Calculated properties

We ran optPBE-vdW on a (100)-oriented surface of LaIrSn<sub>3</sub> (I4mm) (4.8 Å film) (remark: doubtful: it includes the strain energy of another functional's geometry) and found that its E<sub>surf</sub> is 0.7 J m⁻².

When a (010)-oriented surface of AuAgSn<sub>2</sub> (P2<sub>1</sub>/m) (6.5 Å film) is calculated with BEEF-vdW (remark: doubtful: it includes the strain energy of another functional's geometry), the E<sub>surf</sub> is 0.5 J m⁻².

We ran HSE06 on cubic BN and found that its unit-cell edge length a is 3.598 Å, its ρ is 3.539 g/cc, its mean nearest-neighbour (NN) spacing is 1.558 Å and its average bond length from B to its 4 closest atoms is 1.558 Å. In experiments on it, a = 3.615 Å (zinc blende, high-pressure form) and the density is 3480 kg/m³ (cubic (β)).

When Be<sub>2</sub>ZnSe<sub>3</sub> (Cc) is calculated with HSEsol, the calculated smallest direct gap is 3.721 eV.

We ran MS1 on Si<sub>7</sub>C<sub>4</sub>Ge<sub>3</sub> (P1) and found that its N(E) within ~0.4 eV of E<sub>F</sub> is 0.081 states/eV per atom.

We ran GGA-PBEsol on a (111)-oriented surface of L12 CoPt<sub>3</sub> (4.4 Å film) and found that its E<sub>surf</sub> is 1.9 J m⁻².

We ran PET-MAD-S 1.6 (machine-learned potential) on ScGe<sub>2</sub> (P2<sub>1</sub>/m) and found that its shear modulus (VRH average) is 59.72 GPa, its E<sub>VRH</sub> is 143.8 GPa, its Poisson's ratio from the Hill-averaged bulk and shear moduli is 0.204, its longitudinal wave speed c<sub>L</sub> in a polycrystal is 5.299 km s⁻¹, its transverse sound velocity v<sub>t</sub> of the polycrystalline aggregate is 3.232 km s⁻¹ and its θ<sub>D</sub>^el is 402.4 K.

When Li<sub>8</sub>IrO<sub>6</sub> (R-3) is calculated with BLYP, the N(E) within ~0.4 eV of E<sub>F</sub> is 0.335 states/eV per atom, the spin polarisation in the vicinity of the Fermi level is -43.91 % and the largest on-site spin moment is 0.629 Bohr magnetons.

We ran r2SCAN+D3(BJ) on a freestanding sheet of Sr<sub>2</sub>ZnO<sub>2</sub>I<sub>2</sub> (I4/mmm) (2 layers) and found that its electron affinity is 3.3 eV.

We ran GGA-PBEsol on substitutional lithium on the mercury site in Cd<sub>2</sub>HgSe<sub>3</sub> (Imm2) (1 in 5) (remark: doubtful: it relaxed to a cell whose proportions differ from the given one's by over 8%) and found that its ΔE<sub>sub</sub> is -0.9 eV.

We ran GGA-PBEsol on a (110)-oriented surface of Fe<sub>3</sub>Co<sub>2</sub>Ni (P4mm) (3.5 Å film) and found that its mean nearest-neighbour (NN) spacing is 2.370 Å, its z<sub>max</sub> − z<sub>min</sub> of the slab's atomic positions is 1.891 Å and its minimum distance between any two atoms is 2.297 Å.

We ran vdW-DF-cx on the (110) surface of TiVC (I41md) (8.5 Å film) and found that its N(E) within ~0.2 eV of E<sub>F</sub> is 0.835 states/eV per atom.

When substitutional sulfur on the boron site (9-fold site) in Ba<sub>2</sub>Pd<sub>5</sub>B<sub>4</sub> (C2/m) (1 in 12) is calculated with SOGGA, the N(E) within ~0.4 eV of E<sub>F</sub> is 0.308 states/eV per atom.

We ran HSE06 on the (100) surface of AuIn3 (Pmmn) (10.4 Å film) and found that its calculated E<sub>g</sub> is 0.0 eV.

When the (11-20) surface of InAl3P2As2 (R3m) (8.0 Å film) is calculated with HSE12+SOC, the calculated smallest direct gap is 2.477 eV.

We ran r²SCAN on Tl substituting for Sn (site 2 of 3) in SnGeTe2 (C2) (1 in 9) (remark: doubtful) and found that its ΔE<sub>sub</sub> is -0.2 eV.